First-principles data

When butanal adsorbed on α-cristobalite SiO2(101) with 2.4 OSiMe3 and 2.4 OH per nm² (coverage 0.61 per nm², intact) is calculated with r²SCAN+rVV10 (remark: distant slab atoms move, so it may depend on the cell's size; one of several forms of this termination; at best metastable, as a reacted form is lower in r2SCAN+rVV10), the net Bader charge of the adsorbate is 0.03 e and the change in vacuum level on adsorption is -0.22 eV.
When HCl on clean Ru(0001) (coverage 0.99 × 10¹⁴ cm⁻², molecular state) is calculated with r²SCAN+rVV10 (remark: at best metastable, as a reacted form is lower in r2SCAN+rVV10), the net Bader charge of the adsorbate is 0.03 e and the ΔWF on adsorption is -0.48 eV.
When MoCl4* on Cl-precovered Mo(110), 8.0 Cl nm⁻² (supercell area of 1.12 nm²) is calculated with rev-vdW-DF2 (remark: the layer rearranges into a higher form than its reference, and a lower one may exist; an adsorbed state may be short-lived), the net Bader charge of the adsorbate is -1.01 e, the adsorption-induced work function shift Δφ is 0.51 eV and the largest harmonic frequency of the adsorbed species is 364 cm⁻¹.